monoclinic Pd2CsGeAs (P21/m) by r²SCAN → density 6.09 g/cm³, energy above competing phases 63 meV/atom, cohesive energy 3.63 eV/atom, states at Fermi level 0.31 per eV per atom
KTaAs2 (R-3m) by r²SCAN → density 6.50 g/cm³, energy above competing phases 85 meV/atom, cohesive energy 4.17 eV/atom, states at Fermi level 0.26 per eV per atom
CaY3MgInSe8 (Pmc21) by r2SCAN+rVV10 → density 4.48 g/cm³, energy above competing phases 21 meV/atom, cohesive energy 4.77 eV/atom
Ta6AlBi (I4/mmm) by r²SCAN → density 13.75 g/cm³, energy above competing phases 50 meV/atom, cohesive energy 6.77 eV/atom, states at Fermi level 0.66 per eV per atom